Q: What does r2SCAN give for Cu2ZnGeTe4 (I-42m) (+0.5% biaxial strain in the (001) plane)?
A: The strain normal to the (001) plane is -0.573 %.

Q: What does MACE-MPA-0 (machine-learned potential) give for BaCaF4 (P4/mmm) (+3% biaxial strain in the (001) plane)?
A: The energy relative to the unstrained cell is 10.81 meV/atom and the mean in-plane stress, positive in tension is 3.217 GPa.

Task: estimate the GFN1-xTB (tight binding) result for WSSe (Cm) (+1.6% (100) biaxial strain, out-of-plane dimension fixed).
Answer: mean electron effective mass 0.60 electron masses

Experimentally, unstrained AlP (F-43m) has a band gap of 2.4 eV (300 K).
Task: estimate the PBE result for zincblende AlP (lattice fixed to that of GaP).
Answer: calculated band gap 1.56 eV

Q: What does PBE+D3(BJ) give for LaTe2 (Pa-3)?
A: The energy relative to the P4/nmm structure is 437.5 meV/atom.

Task: estimate the PBEsol result for zinc-blende GaBi (F-43m) (+0.5% uniaxial strain along [110]).
Answer: density 7.296 g/cm³, mean distance to the nearest neighbour 2.740 Å, shortest distance from Bi to its first shell of neighbours 2.740 Å, longest distance from Bi to its first shell of neighbours 2.743 Å and mean transverse strain -0.147 %

Q: What does r2SCAN give for TiSi2O6 (C222)?
A: The hole mass (harmonic mean over directions) is 2.101 m_e.

Task: estimate the PET-OMat-S (machine-learned potential) result for Au3AgSn4 (P2/m).
Answer: bulk modulus 69 GPa